* TaBaO3 in Pm-3m, cubic: r2SCAN unit-cell edge length a 4.096 angstrom, density 8.853 g cm⁻³, mean nearest-neighbour distance 2.217 angstrom, mean separation ⟨d⟩ between tantalum and its 6 closest neighbors 2.048 angstrom
* Sn2SiC in P3m1, trigonal, +1% [0001] uniaxial strain: HSE06 calculated energy gap 0.0 eV